Q: What does r2SCAN+rVV10 give for CdGaSSb (Pmn2₁)?
A: The formation energy is -0.48 eV per atom.

Task: estimate the r2SCAN result for BaGe₂O₅ (barium digermanate) (C2/c).
Answer: formation energy -2.23 eV per atom